Calculated properties

Task: estimate the r²SCAN result for the V_Hf–H complex in hafnium nitride (#225) (H next to 1 N).
Answer: d_min(H-N) 1.04 Å, distance from H to the nearest occupied ideal N lattice site 1.10 Å and d(H–nearest vacant Hf site) 1.2 Å